The removal of one surface atom as SiF2(g) on initially bare Si(111), with adatoms and rest atoms (2×2), after adsorbing 10.4 F per nm² (1.53 nm² cell) was studied in rev-vdW-DF2//r²SCAN+rVV10 (remark: not checked against measurements; a rebuilt layer, which a real surface needn't reach; an upper bound), where its minimum removal energy over the sites sampled, any ligands coming from the surface equals 1.91 eV.
The removal of one surface atom as SiCl(g) on 4H-SiC(0001̄):H (1 ML H on the top C layer) after substitution of 12.2 H nm⁻² by Cl (surface unit cell of 0.98 nm²) was studied in HSE06//r²SCAN+rVV10 (remark: not checked against measurements; a rebuilt layer, which a real surface needn't reach; an upper bound; on the hexagonally stacked one of this polytype's two terraces), where its minimum removal energy over the sites sampled, any ligands coming from the surface equals 6.15 eV.